DFT results

Task: estimate the MS2 result for Sc₂Ag₃ (No. 139) (remark: doubtful: it includes the strain energy of another functional's geometry).
Answer: ΔHf -0.3 eV atom⁻¹

Task: estimate the r²SCAN result for chromium disilicide (CrSi₂) (No. 123) (remark: not the ground state).
Answer: mass per unit volume 4.420 g cm⁻³, average nearest-neighbor distance ⟨dNN⟩ 2.389 Å, lattice parameter along the a axis 2.735 Å, unit cell dimension c 5.433 Å and mean distance between the chromium site and the 8 closest atoms 2.474 Å
When CrSi2 (C40, P6222) is measured, the density is 4910 kg/m³.

Q: What does r²SCAN give for Ag2HgGeTe4 (I-4)?
A: The lowest zone-center optical phonon frequency (negative if imaginary) is 20.19 cm⁻¹.

Task: estimate the PBEsol+D3 result for ZnO (P3m1).
Answer: calculated Eg 0.9 eV
In the lab, ZnO (wurtzite, P63mc) shows a band gap of 3.37 eV (bulk).

Task: estimate the HSE result for aluminum arsenate (AlAsO₄) (No. 82) (+2% biaxial strain in the (001) plane).
Answer: calculated lowest direct bandgap 6.446 eV, total energy per atom referenced to zero strain 1.063 meV atom⁻¹ and mean biaxial stress (tension positive) 0.694 GPa

Q: What does GGA-PBEsol give for HfV₂S₄ (No. 74)?
A: The DOS near EF (about ±0.4 eV) is 0.469 states/eV per atom and the maximum local spin moment is 1.950 μB.

Task: estimate the r2SCAN+rVV10 result for Pb2SBr2 (R-3m).
Answer: lowest zone-center optical phonon frequency (negative if imaginary) 39.24 cm⁻¹

Q: What does TM give for CaSb₂HfO₆ (No. 146)?
A: The calculated lowest direct bandgap is 3.355 eV.

Task: estimate the HSE result for Cd₂Ga₂O₅ (No. 160).
Answer: calculated Eg 1.4 eV

Task: estimate the rev-vdW-DF2 result for MoNi₃Zn₂ (No. 123).
Answer: DOS near EF (about ±0.2 eV) 0.564 states/eV per atom

Task: estimate the GGA-PBEsol result for La₄Te₂Se₂HF₃ (No. 8).
Answer: bulk modulus B0 79 GPa

Q: What does MACE-MPA-0 (machine-learned potential) give for Sc₄Nb₃VSi₄ (No. 121)?
A: The ΔHf is -0.6 eV atom⁻¹.

Task: estimate the r2SCANh result for Mg₂CdP₂ (No. 156).
Answer: calculated Eg 1.7 eV

Q: What does r²SCAN give for Mg₆La₄AgAu (No. 42)?
A: The DOS near EF (about ±0.4 eV) is 0.794 states/eV per atom.

Task: estimate the r²SCAN result for AuCu3Zn4 (P4/mmm) (+4.5% shear strain between [100] and [001]).
Answer: lowest zone-center optical phonon frequency (negative if imaginary) 75.78 cm⁻¹

Q: What does HSE03 give for K2SF4Cl2 (I4/m)?
A: The calculated Eg is 2.8 eV.

Q: What does r²SCAN give for TaNb₂Au₆ (No. 166) (at 6 GPa) (remark: without LO-TO splitting)?
A: The top zone-centre optical mode is 197 cm⁻¹.

Task: estimate the LDA result for NiCuAg₂ (No. 12).
Answer: net spin moment 0.0 Bohr magnetons per atom

Task: estimate the optB88-vdW result for B1 indium arsenide (-1.5% uniaxial strain along [110]).
Answer: DOS near EF (about ±0.2 eV) 0.620 states/eV per atom, mean magnitude of the group velocity on the Fermi surface 7.879 10⁵ m/s, total energy per atom referenced to zero strain 1.071 meV atom⁻¹ and tension-positive uniaxial stress -0.943 GPa

Q: What does HSE06+D3(BJ) give for Zn₂Cl₃Br (No. 25)?
A: The lowest zone-center optical phonon frequency (negative if imaginary) is 35.98 cm⁻¹.

Q: What does SevenNet-0 (machine-learned potential) give for TaMoRh6 (P-6m2) (remark: without LO-TO splitting)?
A: The top zone-centre optical mode is 192 cm⁻¹.

Q: What does PET-OMAD-S (machine-learned potential) give for Y₄Se₃S (No. 221)?
A: The lowest zone-center optical phonon frequency (negative if imaginary) is 60.22 cm⁻¹.

Q: What does GGA-PBEsol give for AlInSbBi (No. 25) (-0.8% biaxial strain in the (010) plane)?
A: The lowest zone-center optical phonon frequency (negative if imaginary) is 32.79 cm⁻¹.

Q: What does GGA-PBEsol give for CsK₂Cu₃As₂ (No. 166) (remark: doubtful)?
A: The ⟨ε∞⟩ is 8.331 and the mean long-wavelength refractive index is 2.886.